DFT results

hybrid DFT (HSE06) gives the Pb$_2$CdS$_2$Se(010) surface (P1) (8.4 Å slab) an electron affinity (EA) of 3.5 eV.